Calculated properties

vitreous InGaZnO$_4$, reaction Ga-O + HBr → Ga-Br + H-O of one molecule with one Ga-O bond, at one 2 Å bond picked for a low transition state, with the attacked Ga bonded to 5 O, and the leaving O to 2 Ga and 2 In at angles of 93°, 100° and 121° to the bond, in the product by r2SCAN+rVV10 (remark: a learned potential made the glass; other bonds change too; the molecule falls apart with no barrier; the attacked bond doesn't fully break) → distance from the attacked Ga to the leaving O 2.27 Å, distance from the attacked Ga to the molecule's Br 2.90 Å, distance from the molecule's Br to the transferred H 2.09 Å, distance from the leaving O to the transferred H 0.99 Å